First-principles data

DFT (r2SCAN) predicts that MgCdSi2P4 (space group I-4) (remark: without LO-TO splitting) has a maximum zone-center phonon frequency (no LO-TO splitting) of 480 cm-1.